According to r2SCAN+rVV10, GaBN2 (Aem2) has a volume of 10.6 Å³/atom.